PBE0-D3(BJ)//ωB97X-D3(BJ) predicts that the gas-phase ionizing electron–MoH5 collision yielding H + MoH4⁺ + 2e with the ion in a rearranged structure (remark: not checked against measurements) has a thermodynamic threshold (T = 0 K) of 9.94 eV.
r2SCAN-D4//ωB97X-D3(BJ) gives the ZnI⁺ + I + 2e⁻ channel in electron ionization of gaseous ZnI2 (remark: not checked against measurements) a thermodynamic threshold (T = 0 K) of 11.67 eV.
B2GP-PLYP-D3(BJ)//ωB97X-D3(BJ) gives the gas-phase ion-pair formation e⁻ + Fe(CO)2(NO)2 → Fe(CO)(NO)2⁻ + CO⁺ + e⁻ (remark: not checked against measurements) a thermodynamic threshold (T = 0 K) of 13.79 eV.
r2SCAN-D4//ωB97X-D3(BJ) predicts that the dissociative attachment process e + SbOF → F + SbO⁻ in the gas phase (remark: not checked against measurements) has a thermodynamic threshold (T = 0 K) of 3.05 eV.
CCSD(T)//ωB97X-D3(BJ) gives the TaHCl2⁺ + Cl + 2e⁻ channel in electron ionization of gaseous TaHCl3 (remark: not checked against measurements) a thermodynamic threshold (T = 0 K) of 12.38 eV.
r2SCAN-D4//ωB97X-D3(BJ) predicts that the appearance of S⁺ from gaseous HCS under electron impact (co-products: CH + 2 e⁻) (remark: not checked against measurements) has a thermodynamic threshold (T = 0 K) of 16.67 eV.
CCSD(T)//ωB97X-D3(BJ) gives dissociative electron attachment to gas-phase WF2(OH) yielding F⁻ and WF(OH) (remark: not checked against measurements; a ground state's spin is unsure) a thermodynamic threshold (T = 0 K) of 1.92 eV.
B2GP-PLYP-D3(BJ)//ωB97X-D3(BJ) gives dissociative electron attachment to gas-phase MgF(OH) yielding F⁻ and Mg(OH) (remark: not checked against measurements) a thermodynamic threshold (T = 0 K) of 2.63 eV.